Computed values

| Formula | Space group | System | Theory | Remark | Result |
|---|---|---|---|---|---|
| quartz (silicon(IV) oxide) | P3₂21 | Mg–C complex (Mg_Si–C_Si), charge -1, C1 symmetry, local vibrational mode: the 2nd highest of 2 | r2SCAN | its lab check passed, but had no case like this | vibrational frequency in the harmonic approximation 1344 cm⁻¹; harmonic LVM frequency (defect carbon as ¹³C instead of ¹²C) 1312 cm⁻¹ |
| amorphous InGaZnO4 | - | In atom (bonded to 4 O and 1 H; to 5 O without the defect; 1.84 Å from the defect) at an O vacancy holding two H (charge 0; as two H on metals; the missing O was bonded to 2 In, 1 Ga and 1 Zn; nearest metals In at 2.1 Å, Zn at 2.2 Å, Ga at 2.3 Å, In at 2.6 Å and Zn at 3.0 Å) | r2SCAN | not checked against measurements; a learned potential made the glass; with the core hole its sign may differ | initial-state contribution to the In 1s binding energy shift from the average over In atoms in the defect-free film -0.54 eV; initial-state In 1s core-level binding energy shift relative to the same atom in the defect-free structure -0.13 eV |
| (1̄11)-oriented monoclinic HfO₂ after surface hydroxylation (2.3 × 10¹⁴ terminal and 2.3 × 10¹⁴ bridging OH groups/cm²) | - | C atom (in C3H5O2; bonded to 2 O and C) of reacted EtCOOH (split into C3H5O2 (on Hf) and H (on O)), coverage 0.76 per nm² | r²SCAN on r²SCAN+rVV10 geometries | other products may be lower; less sure, as electrons probably drifted into a level that the hole pulls down | atoms-in-molecules (AIM) charge on C with the core vacancy present and its charge counted 0.48 e; adsorbate Bader electron gain in the core-hole state (overstates charge transfer) 0.27 |
| amorphous Si3N4 with 4.3 NH2 and 4.3 NH per nm² | - | reaction N-H* + RuCp2 → N-Ru(C5H5)* + CpH (RuCp2 = bis(cyclopentadienyl)ruthenium) at a full inhibitor layer of acetic acid (bound by AcOH + NH2* → C2H3O2* + NH3; 4.3 per nm²), less one molecule per cell,, 1.16 nm² cell, gas at 10 Pa | transition-state theory on optB88-vdW//r²SCAN+rVV10 | not checked against measurements; its edge-sharing tetrahedra may be unusually reactive; one patch of a glass that a learned potential made; the slab has a lower form; with estimated vibrations | log10 of the site-normalised net rate (s⁻¹) at 150 °C, parallel reactions not considered -27.4; log10 of the site-normalised net rate (s⁻¹) at 250 °C, parallel reactions not considered -22.3; log10 of the site-normalised net rate (s⁻¹) at 350 °C, parallel reactions not considered -18.8 |
| Sr dissolved interstitially in low-k organosilicate glass (SiCOH) with two CH3 groups for every three Si | - | charge +2, mean over cells' lowest sites | r2SCAN | this method missed its lab check; the glass is a bond-switching model | dNN of Sr 2.55 Å |
| wurtzite AlN:Be (6.25% of cation sites) with compensating N vacancies (2.08% of N sites) | - | stress-free, one quasi-random Al45Be3N47 cell | HSE06 | the same calculation in r2SCAN+rVV10 missed its lab check | high-frequency dielectric constant perpendicular to the c axis 4.14; electronic dielectric constant along [0001] 4.33 |
| isolated H⁰–Se⁰ atom pair | - | lowest electronic state found, head-on collision, by centre-of-mass energy | scalar-relativistic r²SCAN | not checked against measurements | turning-point distance for a collision energy of 1 eV 1.035 Å; turning-point distance for a collision energy of 3 eV 0.977 Å; turning-point distance for a collision energy of 10 eV 0.852 Å; turning-point distance for a collision energy of 30 eV 0.681 Å; turning-point distance for a collision energy of 100 eV 0.462 Å; turning-point distance for a collision energy of 300 eV 0.2948 Å |
| YZnGa | P63/mmc | r2SCAN structure | r²SCAN+SOC | - | specific Sharvin conductance, (0001) plane 0.253 ×10¹⁵ S/m²; specific Sharvin conductance, (101̄0) plane 0.382 ×10¹⁵ S/m²; specific Sharvin conductance, (112̄0) plane 0.393 ×10¹⁵ S/m²; specific Sharvin conductance, (101̄1) plane 0.387 ×10¹⁵ S/m² |